First-principles data

We ran PBEsol on the (101) surface of PtPd2Al (I4/mcm) (11.1 Å film) and found that its DOS near E_F (about ±0.2 eV) is 0.625 states/eV per atom.